Simulation summary

When the CoSi2(001)/Pca2_1-Hf0.5Zr0.5O2(001)/CoSi2(001) junction in short circuit with Si termination of both electrodes (8 cation planes thick, ordered alloy, fluorite-type CoSi2 strained to fit the film, abrupt single-domain model, polarization counted from cubic fluorite, with 1/2 O removed for each outermost cation at its top interface, polarized toward the top interface, at the interface that the polarization points toward) is calculated with r2SCAN+rVV10 (remark: not checked against measurements; the electrode is strained by up to 5.1%), the area-normalised count of contacts from film oxygen to electrode silicon is 3.8 per nm², the minimum O(film)–Si(electrode) interatomic distance d_min is 1.75 Å, the interatomic distance averaged over O(film)···Si(electrode) contacts is 1.75 Å, the area-normalised count of contacts from film hafnium to electrode silicon is 15.1 per nm², the minimum Hf(film)–Si(electrode) interatomic distance d_min is 2.75 Å and the interatomic distance averaged over Hf(film)···Si(electrode) contacts is 2.88 Å.